Calculated properties

With r2SCANh, we obtain for Mg4Zn4S5Se3 [P3m1] a computed electronic band gap of 2.89 eV.

With optPBE-vdW, we obtain for Sn2Se3 [C2/m] a density of states within about 0.4 eV of the Fermi energy of 0.503 states/eV per atom.

With DFT-PBEsol, we obtain for Li2Sr2PBi [P-6m2] (remark: without LO-TO splitting) a top zone-centre optical mode of 428 1/cm.

With TASK, we obtain for ordered In$_{0.4}$Ga$_{0.4}$Al$_{0.2}$N [No. 160] a computed E$_{g}$ (direct) of 1.377 eV.